Computed values

[HSE03] orthorhombic PtPdAg14 (Amm2, orthorhombic): density of states N(E) averaged over approximately EF ± 0.4 eV = 0.265 states/eV per atom
[r²SCAN] rhombohedral Mg4Au3Bi (R-3m, rhombohedral), platinum-for-gold substitution (Pt_Au) (8-fold site), 8.33% Pt: density of states N(E) averaged over approximately EF ± 0.4 eV = 0.267 states/eV per atom
[v2-sregTM] Mo6TlS8 (R-3), Se substituting for S (3-fold site), 1 in 16: density of states N(E) averaged over approximately EF ± 0.4 eV = 0.597 states/eV per atom
[HSE] D019 Ti3Sn (P63/mmc, hexagonal): density of states N(E) averaged over approximately EF ± 0.4 eV = 0.790 states/eV per atom
[r²SCAN] hexagonal Ca2MgRh3 (P63/mmc, hexagonal): density of states N(E) averaged over approximately EF ± 0.4 eV = 0.785 states/eV per atom
[MS0] Ti4CrPd3 (P4/mmm), neutral Pd vacancy (13-fold site), 32-atom cell: density of states N(E) averaged over approximately EF ± 0.4 eV = 1.066 states/eV per atom
[r²SCAN] tetragonal Sc12In3Sn (P4/mmm, tetragonal), lead-for-indium substitution (Pb_In) (site 1 of 2), 1 in 6 (remark: doubtful: the average over energy may be far from the value at the Fermi level itself, and can even change the other way): density of states N(E) averaged over approximately EF ± 0.4 eV = 1.488 states/eV per atom
[HSE12] rhombohedral Y8C3N (R-3m, rhombohedral), neutral nitrogen antisite on the carbon site (N_C), 24-atom cell: density of states N(E) averaged over approximately EF ± 0.4 eV = 0.396 states/eV per atom
[r²SCAN] tetragonal TiCo2Ni (P4/mmm, tetragonal), neutral titanium vacancy (V_Ti), 32-atom cell (remark: doubtful): density of states N(E) averaged over approximately EF ± 0.4 eV = 0.599 states/eV per atom, spin polarisation of the electronic states near the Fermi level = -82.84 %, M_tot per cell = 18 μB, largest on-site spin moment = 1.607 μB
[r2SCAN+SOC] Ti4In9Hg (Pm), middle pair (remark: doubtful: the average over energy may be far from the value at the Fermi level itself, and can even change the other way): density of states N(E) averaged over approximately EF ± 0.4 eV = 0.675 states/eV per atom
[DFT-LDA] monoclinic Zr3Ir2NiZnAl2 (Cm, monoclinic): density of states N(E) averaged over approximately EF ± 0.4 eV = 0.586 states/eV per atom
[rev-vdW-DF2] VW4CN4 (P3m1), neutral W vacancy (site 4 of 4), 40-atom cell: density of states N(E) averaged over approximately EF ± 0.4 eV = 0.347 states/eV per atom
[GGA-PBEsol] Zr10Ga3Sb3 (P-62m), neutral Ga vacancy, 32-atom cell: density of states N(E) averaged over approximately EF ± 0.4 eV = 0.742 states/eV per atom
[AM05] orthorhombic NbCo3Ni3Al (Amm2, orthorhombic), tin-for-aluminum substitution (Sn_Al), 1 in 4: density of states N(E) averaged over approximately EF ± 0.4 eV = 1.027 states/eV per atom, spin polarisation of the electronic states near the Fermi level = -36.74 %, M_tot per cell = 10.5 μB, largest on-site spin moment = 0.971 μB
[r²SCAN] trigonal Ru3PtNi3Ge4 (P3m1, trigonal), neutral ruthenium antisite on the germanium site (Ru_Ge) (8-fold site), 33-atom cell: density of states N(E) averaged over approximately EF ± 0.4 eV = 0.747 states/eV per atom
[r²SCAN] tetragonal La2Pt3AuSi4 (P-4m2, tetragonal): density of states N(E) averaged over approximately EF ± 0.4 eV = 0.407 states/eV per atom